At the GGA-PBEsol level, HfV2TaC4 in Pmm2 shows a volume of 10.2 Å³/atom.
According to r²SCAN, orthorhombic Rb2PdF3Br in Amm2 (remark: without LO-TO splitting) has a top zone-centre optical mode of 506 cm^-1.
According to OFR2, monoclinic MoTeS4 in P2/m (+3% (100) biaxial strain, out-of-plane dimension fixed) has a DOS near E_F (about ±0.2 eV) of 0.226 states/eV per atom, an electron spin polarization in an energy window around E_F of 99.24 % and a largest atomic spin magnetic moment of 1.821 μ_B.
According to Stillinger-Weber (force field), orthorhombic Cd2HgSTe2 in Imm2 has a K_0 of 48 GPa.
According to PET-MAD-S 1.6+D3(BJ) (machine-learned potential), rhombohedral Na3LuI6 in R3 has an elastic stiffness c44 of 8.78 GPa, a Voigt-Reuss-Hill Poisson ratio ν_VRH of 0.315, an isotropic aggregate V_P of 2.379 km/s, a transverse sound velocity v_t of the polycrystalline aggregate of 1.236 km/s and an elastic Debye temperature θ_D of 124.1 K.
According to r²SCAN, Sr4Ir4AlCdSi2 in I4mm has a calculated density of 7.538 g/cm3, a mean nearest-neighbour distance of 2.684 angstrom, a lattice parameter a of 6.099 angstrom, a length of lattice vector c of 15.57 angstrom and an average nearest-neighbor distance at the 4-coordinate Al site of 2.481 angstrom.
According to vdW-DF, tetragonal Ca2Ag2SeTeF2 in P4mm has a formation energy from the elements of -2.08 eV per atom.
According to optB86b-vdW, cubic Rh2CuGe in Fm-3m has a computed E_g of 0.00 eV.